Computed values

BaO with the sodium chloride structure, stress-free, space group Fm-3m, pseudocubic axes a ≤ b ≤ c by PBEsol on r²SCAN+rVV10 geometries (remark: not checked against measurements) → mean Born effective charge of Ba along a 2.76 e, mean Born effective charge of Ba along b 2.76 e, mean Born effective charge of Ba along c 2.76 e, mean Born effective charge of O along a -2.76 e, mean Born effective charge of O along b -2.76 e, mean Born effective charge of O along c -2.76 e
SrTiO3/BaTiO3 superlattice (perovskite structure, (001) orientation), 1 and 3 cation planes in turn, stress-free, space group Cm, pseudocubic axes a ≤ b by PBEsol on r²SCAN+rVV10 geometries (remark: not checked against measurements) → mean Born effective charge of Ba along a 2.79 e, mean Born effective charge of Ba along b 2.79 e, mean Born effective charge of Ba along c 2.78 e, mean Born effective charge of Sr along a 2.57 e, mean Born effective charge of Sr along b 2.57 e, mean Born effective charge of Sr along c 2.61 e